Calculated properties

transition-state theory on optB88-vdW//r²SCAN+rVV10 gives the reaction O-H* + LaCp3 → O-La(C5H5)2* + CpH (LaCp3 = tris(cyclopentadienyl)lanthanum) at a full inhibitor layer of (dimethylamino)trimethylsilane (bound by SiMe3(NMe2) + H* → SiC3H9* + C2H7N; 2.5 per nm²) on amorphous HfO2 with 6.7 OH per nm² (1.19 nm² cell, gas at 10 Pa) (remark: not checked against measurements; one patch of a glass that a learned potential made; with estimated vibrations) a log10(net TOF / s⁻¹) at 150 °C, without competing reactions of -12.1, a log10(net TOF / s⁻¹) at 250 °C, without competing reactions of -8.9 and a log10(net TOF / s⁻¹) at 350 °C, without competing reactions of -7.8.